DFT results

ωB97X-D3(BJ) gives the gas-phase abstraction Ru(chd)(CO)3 + F → Ru(cyclo[CH2CHCHCHCHCH])(CO)3 + HF (chd: 1,3-cyclohexadiene) a partial atomic charge (Hirshfeld) on Ru in product 1 of 0.27 e, a d(F–H) of the new bond in the second product of 0.93 Å, a MBO(F–H) for the new bond in the second product of 0.97 and a Hirshfeld partial charge q(F) in the second product of -0.22 e.

ωB97X-D3(BJ) predicts that the abstraction reaction RuH2(PF3)4 + NH2 → RuH(PF3)4 + NH3 in the gas phase has a partial atomic charge (Hirshfeld) on Ru in product 1 of -0.03 e, a d(N–H) of the new bond in the second product of 1.01 Å, a MBO(N–H) for the new bond in the second product of 1.00 and a Hirshfeld partial charge q(N) in the second product of -0.33 e.